Calculated properties

Formula, Case, Method, Remark, Result
"bare Si(100), with buckled dimers (p(2×2))", "reaction Ge2H6 → GeH3* + GeH3*, 1.18 nm² cell, gas at 10 Pa", transition-state theory on HSE06-D3(BJ)//r²SCAN+rVV10, r2SCAN+rVV10 missed its lab check on sticking probabilities; a lower path may exist; other bonds change too; with estimated vibrations, "log10 of the net turnover frequency in s⁻¹ at 150 °C, neglecting competing reactions 2.0; log10 of the net turnover frequency in s⁻¹ at 250 °C, neglecting competing reactions 2.0; log10 of the net turnover frequency in s⁻¹ at 350 °C, neglecting competing reactions 2.0; log10 of the net turnover frequency in s⁻¹ at 450 °C, neglecting competing reactions 2.0"
clean Ru(0001) surface, "reaction AlMe3 → C3H8Al* + H* (by C-H scission; AlMe3 = trimethylaluminium) at a full inhibitor layer of aniline (bound by aniline → C6H6N* + ½ H2; 1.9 per nm²), 1.57 nm² cell, gas at 10 Pa", transition-state theory on r²SCAN+rVV10, not checked against measurements; an unconfirmed saddle; assumes that the H is carried off; other bonds change too; with estimated vibrations, "log10 of the net turnover frequency in s⁻¹ at 150 °C, neglecting competing reactions 4.5; log10 of the net turnover frequency in s⁻¹ at 250 °C, neglecting competing reactions 4.4; log10 of the net turnover frequency in s⁻¹ at 350 °C, neglecting competing reactions 4.4"
a-WO3 with 4.1 OH/nm² (W native oxide model), "reaction O-H* + Ru(EtCp)2 → O-Ru(EtCp)* + EtCpH (Ru(EtCp)2 = bis(ethylcyclopentadienyl)ruthenium) at a full inhibitor layer of acetic acid (bound by AcOH + OH* → C2H3O2* + H2O; 3.4 per nm²), 1.46 nm² cell, gas at 10 Pa", transition-state theory on rev-vdW-DF2//r²SCAN+rVV10, "not checked against measurements; from a constrained structure, not a true saddle; one patch of a glass that a learned potential made; with estimated vibrations", "log10 of the net turnover frequency in s⁻¹ at 150 °C, neglecting competing reactions -28.1; log10 of the net turnover frequency in s⁻¹ at 250 °C, neglecting competing reactions -22.9; log10 of the net turnover frequency in s⁻¹ at 350 °C, neglecting competing reactions -19.4"
amorphous Al2O3 with 7.2 OH per nm², "reaction [C4H12NSi]* + Mo(PhEt)2 → [C4H12NSi]Mo(PhEt)* + PhEt (Mo(PhEt)2 = bis(ethylbenzene)molybdenum) at a full inhibitor layer of bis(dimethylamino)dimethylsilane (bound by SiMe2(NMe2)2 + H* → SiC4H12N* + C2H7N; 1.8 per nm²), 1.11 nm² cell, gas at 10 Pa", transition-state theory on rev-vdW-DF2//r²SCAN+rVV10, "not checked against measurements; crowded by its periodic images; from a constrained structure, not a true saddle; one patch of a glass that a learned potential made; the slab has a lower form; with estimated vibrations", "log10 of the net turnover frequency in s⁻¹ at 150 °C, neglecting competing reactions -22.7; log10 of the net turnover frequency in s⁻¹ at 250 °C, neglecting competing reactions -18.1; log10 of the net turnover frequency in s⁻¹ at 350 °C, neglecting competing reactions -15.0"
"AlN(0001), with NH2 on three in four of the top Al atoms and NH3 on the rest", "reaction MoO2Br2 → MoO2Br2* (in which the surface's N-H bond parts), 1.00 nm² cell, gas at 10 Pa", transition-state theory on r²SCAN+rVV10, "this method missed its lab check on sticking probabilities; includes a surface proton's move; the polar slab has an unscreened field; the product can fall back, so it assumes a further step that takes 1 s; with estimated vibrations", "log10 of the net turnover frequency in s⁻¹ at 150 °C, neglecting competing reactions -5.4; log10 of the net turnover frequency in s⁻¹ at 250 °C, neglecting competing reactions -7.1; log10 of the net turnover frequency in s⁻¹ at 350 °C, neglecting competing reactions -8.3; log10 of the net turnover frequency in s⁻¹ at 450 °C, neglecting competing reactions -9.2"
bare Cu(111), "reaction tBuCOOH → O2CtBu* + H* (by O-H scission; tBuCOOH = pivalic acid), 0.88 nm² cell, gas at 10 Pa", transition-state theory on rev-vdW-DF2//r²SCAN+rVV10, this method missed its lab check on sticking probabilities; assumes that the H is carried off, "log10 of the net turnover frequency in s⁻¹ at 150 °C, neglecting competing reactions 0.1; log10 of the net turnover frequency in s⁻¹ at 250 °C, neglecting competing reactions 0.1; log10 of the net turnover frequency in s⁻¹ at 350 °C, neglecting competing reactions 0.1; log10 of the net turnover frequency in s⁻¹ at 450 °C, neglecting competing reactions 0.2"
amorphous Si3N4 with 4.3 NH2 and 4.3 NH per nm², "reaction N-H* + HfCp2Me2 → N-Hf(C5H5)2Me* + CH4 (HfCp2Me2 = bis(cyclopentadienyl)dimethylhafnium) at a full inhibitor layer of acetic acid (bound by AcOH + NH2* → C2H3O2* + NH3; 4.3 per nm²), less one molecule per cell,, 1.16 nm² cell, gas at 10 Pa", transition-state theory on rev-vdW-DF2//r²SCAN+rVV10, not checked against measurements; its edge-sharing tetrahedra may be unusually reactive; one patch of a glass that a learned potential made; the slab has a lower form; with estimated vibrations, "log10 of the net turnover frequency in s⁻¹ at 150 °C, neglecting competing reactions -14.0; log10 of the net turnover frequency in s⁻¹ at 250 °C, neglecting competing reactions -12.0; log10 of the net turnover frequency in s⁻¹ at 350 °C, neglecting competing reactions -10.6"
"dimerized (100) face of Si0.5Ge0.5 (2×1 reconstruction, every dimer atom singly H-terminated)", "reaction Ge-H* + SiMe3(NMe2) → Ge-SiMe3* + HNMe2 (SiMe3(NMe2) = (dimethylamino)trimethylsilane), 1.22 nm² cell, gas at 10 Pa", transition-state theory on r²SCAN+rVV10, this method missed its lab check on sticking probabilities; one random arrangement of the alloy, "log10 of the net turnover frequency in s⁻¹ at 150 °C, neglecting competing reactions -9.7; log10 of the net turnover frequency in s⁻¹ at 250 °C, neglecting competing reactions -8.2; log10 of the net turnover frequency in s⁻¹ at 350 °C, neglecting competing reactions -7.2; log10 of the net turnover frequency in s⁻¹ at 450 °C, neglecting competing reactions -6.4"
bare W(110), "reaction HfCp2Me2 → Hf(C5H5)2Me* + Me* (HfCp2Me2 = bis(cyclopentadienyl)dimethylhafnium) at a full inhibitor layer of (dimethylamino)trimethylsilane (bound by SiMe3(NMe2) → SiC5H14N* + ½ H2; 2.0 per nm²), less one molecule per cell,, 1.48 nm² cell, gas at 10 Pa", transition-state theory on optB88-vdW//r²SCAN+rVV10, "not checked against measurements; the product can fall back, so it assumes a further step that takes 1 s; with estimated vibrations", "log10 of the net turnover frequency in s⁻¹ at 150 °C, neglecting competing reactions 4.1; log10 of the net turnover frequency in s⁻¹ at 250 °C, neglecting competing reactions 1.0; log10 of the net turnover frequency in s⁻¹ at 350 °C, neglecting competing reactions -1.8"
clean Mo(110) surface, "reaction Ti(NMe2)4 → Ti(NMe2)3* + NMe2* (Ti(NMe2)4 = tetrakis(dimethylamido)titanium), 1.12 nm² cell, gas at 10 Pa", transition-state theory on r²SCAN+rVV10, "this method missed its lab check on sticking probabilities; the product can fall back, so it assumes a further step that takes 1 s; with estimated vibrations", "log10 of the net turnover frequency in s⁻¹ at 150 °C, neglecting competing reactions -3.8; log10 of the net turnover frequency in s⁻¹ at 250 °C, neglecting competing reactions -3.2; log10 of the net turnover frequency in s⁻¹ at 350 °C, neglecting competing reactions -2.7; log10 of the net turnover frequency in s⁻¹ at 450 °C, neglecting competing reactions -2.4"
hydroxylated monoclinic ZrO2(-111) facet bearing 4.5 bridging OH groups per square nanometer, "reaction O-H* + Mo(NtBu)2(NMe2)2 → O-Mo(NtBu)(NHtBu)(NMe2)2* (Mo(NtBu)2(NMe2)2 = bis(tert-butylimido)bis(dimethylamido)molybdenum), 1.33 nm² cell, gas at 10 Pa", transition-state theory on HSE06-D3(BJ)//r²SCAN+rVV10, "r2SCAN+rVV10 missed its lab check on sticking probabilities; includes a rearrangement of the surface; the product can fall back, so it assumes a further step that takes 1 s; the product is barely a minimum", "log10 of the net turnover frequency in s⁻¹ at 150 °C, neglecting competing reactions -5.0; log10 of the net turnover frequency in s⁻¹ at 250 °C, neglecting competing reactions -4.2; log10 of the net turnover frequency in s⁻¹ at 350 °C, neglecting competing reactions -5.5; log10 of the net turnover frequency in s⁻¹ at 450 °C, neglecting competing reactions -7.6"
"Cu2O(100) model of the Cu native oxide, with 5.6 bridging OH sites per nm²", "reaction O-H* + Ru(C6H6)(chd) → O-Ru(C6H6)(chd·H)* (Ru(C6H6)(chd) = (benzene)(1,3-cyclohexadiene)ruthenium), 1.43 nm² cell, gas at 10 Pa", transition-state theory on rev-vdW-DF2//r²SCAN+rVV10, "this method missed its lab check on sticking probabilities; a lower path may exist; the product can fall back, so it assumes a further step that takes 1 s; with estimated vibrations", "log10 of the net turnover frequency in s⁻¹ at 150 °C, neglecting competing reactions -14.4; log10 of the net turnover frequency in s⁻¹ at 250 °C, neglecting competing reactions -14.2; log10 of the net turnover frequency in s⁻¹ at 350 °C, neglecting competing reactions -14.1; log10 of the net turnover frequency in s⁻¹ at 450 °C, neglecting competing reactions -13.9"
clean Co(0001) surface, "reaction CoCp2 → C10H9Co* + H* (by C-H scission; CoCp2 = bis(cyclopentadienyl)cobalt) at a full inhibitor layer of acetylacetone (enol) (bound by Hacac → C5H7O2* + ½ H2; 2.7 per nm²), less one molecule per cell,, 1.47 nm² cell, gas at 10 Pa", transition-state theory on optB88-vdW//r²SCAN+rVV10, not checked against measurements; assumes that the H is carried off; its electronic state is in doubt; with estimated vibrations, "log10 of the net turnover frequency in s⁻¹ at 150 °C, neglecting competing reactions 4.3; log10 of the net turnover frequency in s⁻¹ at 250 °C, neglecting competing reactions 4.2; log10 of the net turnover frequency in s⁻¹ at 350 °C, neglecting competing reactions 4.0"
bare TiN(100), "reaction MoO2Cl2 → MoO2Cl* + Cl* at a full inhibitor layer of 1,2,4-triazole (bound by triazole → C2H2N3* + ½ H2; 5.6 per nm²), less one molecule per cell,, 1.78 nm² cell, gas at 10 Pa", transition-state theory on r²SCAN+rVV10, "not checked against measurements; its electronic state is in doubt; the product can fall back, so it assumes a further step that takes 1 s; with estimated vibrations", "log10 of the net turnover frequency in s⁻¹ at 250 °C, neglecting competing reactions -1.5; log10 of the net turnover frequency in s⁻¹ at 400 °C, neglecting competing reactions -1.5; log10 of the net turnover frequency in s⁻¹ at 550 °C, neglecting competing reactions -3.7"
"dehydrated a-SiO2 (1.4 free OH nm⁻², strained and exposed Si)", "reaction [C6H5N]H* + MoCl5 → [C6H5N]MoCl4* + HCl at a full inhibitor layer of aniline (bound by aniline → C6H6N* + H*; 1.4 per nm²), 1.45 nm² cell, gas at 10 Pa", transition-state theory on optB88-vdW//r²SCAN+rVV10, not checked against measurements; one patch of a glass that a learned potential made; the slab has a lower form; with estimated vibrations, "log10 of the net turnover frequency in s⁻¹ at 250 °C, neglecting competing reactions -5.1; log10 of the net turnover frequency in s⁻¹ at 400 °C, neglecting competing reactions -4.1; log10 of the net turnover frequency in s⁻¹ at 550 °C, neglecting competing reactions -3.4"
a-Ta2O5 with a surface OH coverage of 4.7 per nm², "reaction O-H* + MoO2Cl2 → O-MoOCl2(OH)* at a full inhibitor layer of bis(dimethylamino)dimethylsilane (bound by SiMe2(NMe2)2 + H* → SiC4H12N* + C2H7N; 3.1 per nm²), less one molecule per cell,, 1.27 nm² cell, gas at 10 Pa", transition-state theory on r²SCAN+rVV10, "not checked against measurements; one patch of a glass that a learned potential made; other bonds change too; the product can fall back, so it assumes a further step that takes 1 s; the slab has a lower form; with estimated vibrations", "log10 of the net turnover frequency in s⁻¹ at 250 °C, neglecting competing reactions -6.6; log10 of the net turnover frequency in s⁻¹ at 400 °C, neglecting competing reactions -8.2; log10 of the net turnover frequency in s⁻¹ at 550 °C, neglecting competing reactions -9.2"
"amorphous Si2N2O with 1.7 NH2, 3.4 OH and 3.4 NH per nm²", "reaction N-H* + Ru(tmm)(CO)3 → N-Ru(CO)3(tmm·H)* (Ru(tmm)(CO)3 = tricarbonyl(trimethylenemethane)ruthenium), 1.18 nm² cell, gas at 10 Pa", transition-state theory on r²SCAN+rVV10, "this method missed its lab check on sticking probabilities; a lower path may exist; its edge-sharing tetrahedra may be unusually reactive; one patch of a glass that a learned potential made; the product can fall back, so it assumes a further step that takes 1 s; the slab has a lower form; with estimated vibrations", "log10 of the net turnover frequency in s⁻¹ at 150 °C, neglecting competing reactions -16.8; log10 of the net turnover frequency in s⁻¹ at 250 °C, neglecting competing reactions -16.3; log10 of the net turnover frequency in s⁻¹ at 350 °C, neglecting competing reactions -15.9; log10 of the net turnover frequency in s⁻¹ at 450 °C, neglecting competing reactions -15.6"
"amorphous TiO2 with 4.1 OH per nm², carrying the product of O-H* + Ru(tmm)(CO)3 → O-Ru(CO)3(tmm·H)*", "reaction Ru(CO)3(tmm·H)* + H2 → RuH(CO)3* + tmm·H2, 1.46 nm² cell, gas at 10 Pa", transition-state theory on r²SCAN+rVV10, not checked against measurements; one patch of a glass that a learned potential made; with estimated vibrations, "log10 of the net turnover frequency in s⁻¹ at 150 °C, neglecting competing reactions -11.6; log10 of the net turnover frequency in s⁻¹ at 250 °C, neglecting competing reactions -8.8; log10 of the net turnover frequency in s⁻¹ at 350 °C, neglecting competing reactions -6.9; log10 of the net turnover frequency in s⁻¹ at 450 °C, neglecting competing reactions -5.5"
a-HfO2 with a surface OH coverage of 6.7 per nm², "reaction O-H* + HfCp(NMe2)3 → O-Hf(C5H5)(NMe2)2* + HNMe2 (HfCp(NMe2)3 = (cyclopentadienyl)tris(dimethylamido)hafnium) at a full inhibitor layer of HCOOH (bound by HCOOH + OH* → CHO2* + H2O; 6.7 per nm²), less one molecule per cell,, 1.19 nm² cell, gas at 10 Pa", transition-state theory on r²SCAN+rVV10, "not checked against measurements; a lower path may exist; a surface atom is drawn up, over an unknown barrier; from a constrained structure, not a true saddle; one patch of a glass that a learned potential made; other bonds change too; the top may be a constrained point on the way into the layer; with estimated vibrations", "log10 of the net turnover frequency in s⁻¹ at 150 °C, neglecting competing reactions -20.7; log10 of the net turnover frequency in s⁻¹ at 250 °C, neglecting competing reactions -18.1; log10 of the net turnover frequency in s⁻¹ at 350 °C, neglecting competing reactions -16.3"
wurtzite CoO(0001) with 5.7 bridging OH per nm² (a model of cobalt's native oxide), "reaction Ru(tmm)(CO)3 → C7H5O3Ru* + H* (by C-H scission, and then H2O leaves to the gas, taking the surface's OH with it; Ru(tmm)(CO)3 = tricarbonyl(trimethylenemethane)ruthenium), 1.40 nm² cell, gas at 10 Pa", transition-state theory on rev-vdW-DF2//r²SCAN+rVV10, this method missed its lab check on sticking probabilities; a lower path may exist; an upper limit; this method nearly closes the oxide's gap; with estimated vibrations, "log10 of the net turnover frequency in s⁻¹ at 150 °C, neglecting competing reactions -7.8; log10 of the net turnover frequency in s⁻¹ at 250 °C, neglecting competing reactions -5.8; log10 of the net turnover frequency in s⁻¹ at 350 °C, neglecting competing reactions -4.4; log10 of the net turnover frequency in s⁻¹ at 450 °C, neglecting competing reactions -3.5"